Simulation summary

* monoclinic HfO$_{2}$, nearest-neighbor $\mathrm{Ta_{Hf}}$–$\mathrm{Y_{Hf}}$ pair, charge +1, spin 1/2, about C1 symmetry, nucleus: Y with 7 O at 2.16 to 2.37 Å, part of the defect, 2.37 Å from the atom with the most spin: DFT-HSE06 net spin on the atom (in its Voronoi cell) -0.004 electrons, net s spin on the atom (in its PAW sphere) -0.001 electrons, net p spin on the atom (in its PAW sphere) -0.002 electrons, net d spin on the atom (in its PAW sphere) -0.005 electrons
* diamond-cubic Ge, nearest-neighbor $\mathrm{Si_{Ge}}$–$\mathrm{H_{i}}$ pair, at the measured lattice, charge 0, spin 1/2, about C3v symmetry, nucleus: Si with 1 H at 1.59 Å and 3 Ge at 2.37 to 2.38 Å, part of the defect, 3.32 Å from the atom with the most spin: DFT-HSE06 (remark: this charge is never the stable one; probably depends on the cell's size) net spin on the atom (in its Voronoi cell) 0.164 electrons, net s spin on the atom (in its PAW sphere) 0.018 electrons, net p spin on the atom (in its PAW sphere) 0.079 electrons, net d spin on the atom (in its PAW sphere) -0.001 electrons
* hafnon (HfSiO$_{4}$), nearest-neighbor $\mathrm{Al_{Si}}$–$\mathrm{H_{i}}$ pair, charge -1, spin 1/2, about C1 symmetry, nucleus: Hf with 8 O at 2.11 to 2.27 Å, 4.17 Å from the atom with the most spin: DFT-HSE06 (remark: this charge is never the stable one) net spin on the atom (in its Voronoi cell) 0.006 electrons, net d spin on the atom (in its PAW sphere) 0.005 electrons
* monoclinic ZrO2 [P21/c], C on O's site next to Ti on Zr's site, charge +1, spin 1/2, on the O site with 3 Zr at a mean 2.09 Å, about C1 symmetry, nucleus: Ti with 1 C at 1.97 Å and 6 O at 1.98 to 2.28 Å, part of the defect, 1.97 Å from the atom with the most spin: DFT-HSE06 (remark: this charge is never the stable one) net spin on the atom (in its Voronoi cell) 0.081 electrons, net s spin on the atom (in its PAW sphere) 0.001 electrons, net p spin on the atom (in its PAW sphere) 0.003 electrons, net d spin on the atom (in its PAW sphere) 0.068 electrons
* zinc-blende GaAs [F-43m], Hf on Ga's site, charge 0, spin 1/2, about D2 symmetry, nucleus: Ga with 4 As at 2.44 to 2.46 Å, 4.07 Å from the atom with the most spin, mean of 4 alike: DD-PBE0 on HSE06 geometries net spin on the atom (in its Voronoi cell) 0.021 electrons
* zincblende GaP [F$\bar{4}$3m, no. 216], nearest-neighbor $\mathrm{Si_{Ga}}$–$\mathrm{V_{Ga}}$ pair, charge +1, spin 3/2, about Cs symmetry, nucleus: Si with 4 P at 2.26 to 2.29 Å, part of the defect, 5.97 Å from the atom with the most spin: DD-PBE0 on HSE06 geometries (remark: the ground state is unsure) net spin on the atom (in its Voronoi cell) 0.018 electrons
* hafnium zirconium oxide HfZrO$_{4}$ [Pc, no. 7], nearest-neighbor $\mathrm{F_{O}}$–$\mathrm{Ti_{Hf}}$ pair, polar orthorhombic phase, Hf and Zr in alternate (001) planes, charge -1, spin 1, on the O site with 2 Hf and 1 Zr at a mean 2.11 Å, about C1 symmetry, nucleus: O with 1 Hf at 2.10 Å, 2 Zr at 2.13 to 2.18 Å and 1 Ti at 2.20 Å, 2.2 Å from the atom with the most spin: r2SCAN on HSE06 geometries net spin on the atom (in its Voronoi cell) 0.037 electrons
* 4H-SiC [P6$_{3}$mc, no. 186], $\mathrm{Cd_{Si}}$ defect, 4H polytype, charge +1, spin 3/2, on the hexagonal site of Si, about C3v symmetry, nucleus: Si with 4 C at 1.86 to 1.88 Å, 1.86 Å from the atom with the most spin, mean of 3 alike, the lower in isotropic coupling's size of 2 such: DFT-HSE06 net spin on the atom (in its Voronoi cell) 0.006 electrons, net s spin on the atom (in its PAW sphere) -0.002 electrons, net p spin on the atom (in its PAW sphere) -0.005 electrons, net d spin on the atom (in its PAW sphere) 0.009 electrons
* alpha-quartz SiO2 [P3221], C on O's site next to interstitial Cu, charge +2, spin 1/2, about C1 symmetry, nucleus: Si with 3 O at 1.57 to 1.68 Å and 1 C at 1.84 Å, 1.84 Å from the atom with the most spin: r2SCAN on HSE06 geometries (remark: may be spin-contaminated) net spin on the atom (in its Voronoi cell) 0.014 electrons
* bixbyite In$_{2}$O$_{3}$, nearest-neighbor $\mathrm{Mg_{In}}$–$\mathrm{Mg_{In}}$ pair, charge -1, spin 1/2, on the In site with 6 O at a mean 2.18 Å and the In site with 6 O at a mean 2.19 Å, about C1 symmetry, nucleus: Mg with 6 O at 2.10 to 2.18 Å, part of the defect, 2.1 Å from the atom with the most spin: r2SCAN on HSE06 geometries (remark: this charge is never the stable one) net spin on the atom (in its Voronoi cell) -0.007 electrons
* diamond cubic Si, nearest-neighbor $\mathrm{S_{Si}}$–$\mathrm{Sn_{Si}}$ pair, charge +1, spin 1/2, about C3v symmetry, nucleus: Si with 4 Si at 2.36 Å, 5.86 Å from the atom with the most spin, mean of 6 alike: DD-PBE0 on HSE06 geometries (remark: probably depends on the cell's size) net spin on the atom (in its Voronoi cell) 0.007 electrons
* hexagonal La$_{2}$O$_{3}$ [P$\bar{3}$m1, no. 164], nearest-neighbor $\mathrm{Al_{La}}$–$\mathrm{Y_{La}}$ pair, charge -1, spin 1/2, about Cs symmetry, nucleus: La with 7 O at 2.37 to 2.82 Å, 5.21 Å from the atom with the most spin: DFT-HSE06 net spin on the atom (in its Voronoi cell) 0.061 electrons, net p spin on the atom (in its PAW sphere) 0.002 electrons, net d spin on the atom (in its PAW sphere) 0.025 electrons, net f spin on the atom (in its PAW sphere) 0.007 electrons
* beta-Si$_{3}$N$_{4}$ [P6$_{3}$/m, no. 176], $\mathrm{Ir_{Si}}$ defect, charge -1, spin 1, about Cs symmetry, nucleus: Si with 4 N at 1.66 to 1.76 Å, 2.98 Å from the atom with the most spin, mean of 2 alike: r2SCAN on HSE06 geometries (remark: the ground state is unsure) net spin on the atom (in its Voronoi cell) 0.024 electrons
* indium gallium zinc oxide InGaZnO$_{4}$ [P2/m, no. 10], substitutional vanadium impurity at the gallium site, Ga and Zn ordered in rows, charge 0, spin 1, about Cs symmetry, nucleus: V with 5 O at 1.89 to 2.14 Å, part of the defect and with the most spin: PBEsol on HSE06 geometries net spin on the atom (in its Voronoi cell) 1.646 electrons
* 2H-AlN, nearest-neighbor $\mathrm{Hf_{Al}}$–$\mathrm{V_{N}}$ pair, charge 0, spin 1, about Cs symmetry, nucleus: Hf with 4 N at 2.07 to 2.90 Å, part of the defect and with the most spin: PBEsol on HSE06 geometries net spin on the atom (in its Voronoi cell) 0.634 electrons
* wurtzite ZnO [P63mc], Ag on Zn's site next to a vacancy of O, charge +2, spin 1/2, about Cs symmetry, nucleus: Ag with 3 O at 2.04 to 2.13 Å, part of the defect and with the most spin: DFT-HSE06 net spin on the atom (in its Voronoi cell) 0.401 electrons, net s spin on the atom (in its PAW sphere) -0.004 electrons, net p spin on the atom (in its PAW sphere) 0.005 electrons, net d spin on the atom (in its PAW sphere) 0.392 electrons